Computed values

Crystal; Symmetry; Case; observed; Method; Net magnetic moment [μB per atom]
orthorhombic Al₃Co₂Ir₂Pt; #25; constrained to the Co₂PtNi₂Al₃ lattice; -; r²SCAN; 0.17
tetragonal CrPbRh₂; #139; +2% isotropic strain within the (001) plane; -; LDA (VWN); 0.00
tetragonal AlCo₂Hf; #123; -; AlCo2Hf (Fm-3m): saturation moment per atom 0.203 μB (at 4.2 or 5 K); PBEsol; 0.08
L12 Fe₃Ga; #221; -; -; AM05+SOC; 1.75
orthorhombic Au₂U; #65; (001) biaxial strain, ε∥ = +3%, ε⊥ = 0; -; LDA; 0.00
MnFe3; Pmma; -; -; PBEsol; 1.76
tetragonal Al₄Co₄Ir₂NiPtTi₄; #121; +2% [001] uniaxial strain, lateral dimensions fixed; -; PBEsol; 0.20
tetragonal CrIr; #123; constrained to the VIr lattice; -; r2SCAN+SOC; 1.18